Calculated properties

With r2SCAN+D3(BJ), we obtain for Te2Se (R3m) (at a pressure of 1 GPa) a volume change of -3.318 %.

Calculations on ScInW2O8 (P-3m1) (at a pressure of 4 GPa) with DFT-r2SCAN yield a volume change of -8.271 %.

With DFT-r2SCAN, we obtain for NaSr2InI2Br4 (P1) (at 0.5 GPa) a volume change of -2.741 %.

Calculations on WPd3 (I4/mmm) (at a pressure of 5 GPa) with DFT-r2SCAN yield a volume change of -1.895 %.

With r2SCAN+rVV10, we obtain for HfSeTe (P3m1) (at a pressure of 3 GPa) a volume change of -7.712 %.

Calculations on MgCd3S3Se (P3m1) (at 1 GPa) with DFT-HSE06 yield a volume change of -1.701 %.

Calculations on CsK2AsO4 (I-42m) (at 5 GPa) with DFT-r2SCAN yield a volume change of -10.38 %.

Calculations on AlBP2 (P3m1) (at 10 GPa) with DFT-r2SCAN yield a volume change of -7.601 %.

Calculations on MgZnSe2 (P-4m2) (at a pressure of 2 GPa) with DFT-r2SCAN yield a volume change of -3.140 %.

Calculations on K2TlInCl8 (I-4) (at 2 GPa) with DFT-r2SCAN yield a volume change of -9.600 %.

Calculations on In2Te (R-3m) (at 8 GPa) with DFT-r2SCAN yield a volume change of -16.43 %.

With DFT-r2SCAN, we obtain for Pd2AuZn3 (P4/mmm) (at a pressure of 10 GPa) a volume change of -5.598 %.

Calculations on Rb2Cd2F4BrCl (I4mm) (at a pressure of 0.5 GPa) with DFT-PBEsol yield a volume change of -1.700 %.

With DFT-r2SCAN, we obtain for NaSrInF6 (P312) (at a pressure of 2.5 GPa) a volume change of -4.321 %.

With DFT-r2SCAN, we obtain for YWN3 (R3c) (at a pressure of 10 GPa) a volume change of -4.807 %.

Calculations on Ga5P4Sb (R3m) (at a pressure of 4.5 GPa) with DFT-r2SCAN yield a volume change of -5.038 %.

Calculations on PdNi2InSb (P3m1) (at a pressure of 2.5 GPa) with DFT-r2SCAN yield a volume change of -1.771 %.

Calculations on Li2ClBr (P-4m2) (at a pressure of 1 GPa) with DFT-r2SCAN yield a volume change of -3.835 %.

Calculations on WC-type NbN (P-6m2) (at 7.5 GPa) with DFT-r2SCAN yield a volume change of -2.152 %.

Calculations on CsRbSn2O3 (R-3m) (at a pressure of 3 GPa) with DFT-r2SCAN yield a volume change of -9.549 %.

With DFT-r2SCAN, we obtain for PdNiAgIn2 (P3m1) (at a pressure of 4 GPa) a volume change of -3.279 %.

Calculations on ZrCl4 (I-42m) (at 8 GPa) with HSE06+D3 yield a volume change of -34.40 %.

Calculations on Sc3AlN4 (I4/mmm) (at a pressure of 5 GPa) with DFT-r2SCAN yield a volume change of -2.145 %.

With DFT-r2SCAN, we obtain for CsRbBr2F2 (I4mm) (at a pressure of 2 GPa) a volume change of -7.691 %.